We ran rev-vdW-DF2 on RuO3 on O-precovered Ru(0001) (9.8 O/nm²) (cell cross-section 1.02 nm^2) (remark: this method missed its lab check on clean surfaces) and found that its adsorption energy ΔE_ads (exothermic negative) is -3.29 eV and its change in adsorption energy relative to the clean surface (positive = weaker binding) is 1.64 eV.

When the reaction GaCl(g) → GaCl* (adsorption of a growth species) on AlN(11-20) (clean surface) (slab area 1.07 nm² per cell) is calculated with r2SCAN+rVV10 (remark: charges from the smooth valence density), the Bader charge of the adsorbed Ga atom is 0.54 e and the Bader charge of the adsorbed Cl atom is -0.74 e.

We ran DLPNO-CCSD(T)/CBS//B3LYP-D4 plus ωB97M-V/SMD solvation on the aqueous cleavage of the Ge-Ge bond of GeH2(GeH3)-GeH3 (a cluster model of germanium) by HF (3 further explicit waters, etchant at 1 mol/L, direct path with no adduct) (remark: this method missed its lab check; the change with temperature is unreliable; ωB97M-V's barriers for Ge and SiGe are far above those from measured etch rates) and found that its log10(k_Eyring/s⁻¹) per bond at 80 °C with 1 mol/L etchant is -15.0.

We ran LAK ΔSCF on r2SCAN geometries on a Ga atom (neighbours O at 1.83, 1.88 and 1.90 Å; H at 1.56 Å; nearest metal Zn at 2.95 Å; 1.56 Å from the defect) at an O vacancy holding two H (charge +2; as one H on metal and a hydroxyl; the missing O was bonded to 2 Ga and 2 Zn; nearest metals Ga at 1.8 Å, Zn at 2.6 Å, Zn at 2.9 Å, Ga at 3.0 Å and Zn at 3.1 Å) in amorphous Ga-Zn mixed oxide with a molar Ga-to-Zn ratio of 1:1 (remark: not checked against measurements; a learned potential made the glass; without the cell's charged background, about 0.2 eV higher per unit of positive charge) and found that its ΔEB(Ga 2p) with respect to the pristine-film Ga average is 0.06 eV.